[PBEsol] BaAgBi (P-6m2), (11-20) surface, 12.2 Å film: density of states within about 0.2 eV of the Fermi level = 0.170 states/eV per atom